{"compound": "one In atom on free-standing monolayer 1H-MoSe2 with two Se vacancies, one in each face and as close as they can be", "method": "HSE06+rVV10 on r²SCAN+rVV10 geometries", "remark": "the same calculation in r2SCAN+rVV10 missed its lab check", "adsorption energy at the most stable site, relative to the isolated atom (positive = bound) [eV]": 2.70, "energy at the most stable site relative to an adatom on the pristine sheet [eV]": -1.38}